| Crystal | Space group | Method | Result |
|---|---|---|---|
| SrMg2Pd2Sn2 | R-3m | r2SCAN | real part of the dielectric function at 633 nm -5.5; imaginary relative permittivity (2nk) at 633 nm 5.6 |
| CH7N7O4 | Pc | r2SCAN+rVV10 | nearest-neighbour H–N distance 1.01 Å; nearest-neighbour O–N distance 1.22 Å; nearest-neighbour C–N distance 1.32 Å; first-neighbor distance r(N–N) 1.36 Å |